First-principles data

## SmSeO3Cl (Pnma, orthorhombic)
HSEsol results
remark: doubtful
theoretical widest band gap in the vicinity of the Fermi level: 3.767 eV